At the r²SCAN+rVV10 level, a surface Ti atom (bonded to 9 Ti, and to S of the adsorbate; 0.2 Å above the adsorbate-free surface's top heavy atom; one of 2 alike) beside reacted EtSH (split into C2H5S (on Ti) and H (on Ti)) on bare Ti(0001) (coverage 0.84 per nm²) (remark: other products may be lower) shows a minimum Ti–Ti bond length of 2.84 Å, a maximum Ti–Ti bond length of 3.06 Å and a d(Ti–S_ads) of 2.71 Å.